Calculated properties

We ran RPBE on r2SCAN+rVV10 geometries on a capacitor stack at 0 V (film: wurtzite AlN (0001), both electrodes: Ru (0001)) (8 cation planes thick, hcp Ru strained to fit the film, abrupt single-domain model, with 1/3 H added for each outermost cation at its top interface, polarized away from the top interface) (remark: the same calculation in HSE06 missed its lab check; sensitive to the k-mesh) and found that its n-type SBH (polarization away from the interface) is 2.66 eV, its EC − EF at the interface that the polarisation points towards is 2.80 eV, its p-type SBH (polarization away from the interface) is 1.68 eV and its φBp at the interface where P points from the film into the electrode is 1.54 eV.
We ran TASK on r2SCAN+rVV10 geometries on a shorted capacitor of polar (Pca21) ZrO2 (001) between Ti-ended TiN(111) electrodes (10 cation planes thick, rock-salt TiN strained to fit the film, abrupt single-domain model, polarization counted from cubic fluorite) (remark: the same calculation in HSE06 missed its lab check; a band edge is near the Fermi level in r2SCAN+rVV10, so carriers may spill into the film; electrons in the film probably pin an interface's barrier) and found that its n-type SBH (polarization away from the interface) is 1.07 eV, its EC − EF at the interface that the polarisation points towards is 0.11 eV, its p-type SBH (polarization away from the interface) is 4.07 eV and its φBp at the interface where P points from the film into the electrode is 5.03 eV.
We ran PBEsol with a finer k-mesh on r2SCAN+rVV10 geometries on the Pt(111)/Pca2_1-Hf0.5Zr0.5O2(111)/Pt(111) junction in short circuit (6 cation planes thick, ordered alloy, fcc Pt strained to fit the film, abrupt single-domain model, polarization counted from cubic fluorite, with 1/2 O added and 1/2 H added for each outermost cation at its top interface, polarized away from the top interface) (remark: the same calculation in HSE06 missed its lab check; an electrode reconstructed) and found that its n-type SBH (polarization away from the interface) is 2.59 eV, its EC − EF at the interface that the polarisation points towards is 2.09 eV, its p-type SBH (polarization away from the interface) is 1.42 eV and its φBp at the interface where P points from the film into the electrode is 1.92 eV.